DFT results

Within HSE06's form, relaxed, β-Ga$_{2}$O$_{3}$ (share: 35.5) is found to have a self-trapping energy of the hole polaron relaxed with a hybrid functional of 0.64 eV and a self-trapped hole level depth (hybrid functional, relaxed) of 2.15 eV.